LaCuBi2 [#129], compare: mixture by LDA against the same mixture -> ΔE_LDA vs. competing-phase mixture -48 meV atom⁻¹